Computed values

monoclinic ordered AgAl0.25In0.75Te2 in No. 5 / DFT (PBE) / excess enthalpy over a mechanical mixture of I-42d AgInTe2 and I-42d AgAlTe2: 2.576 meV/atom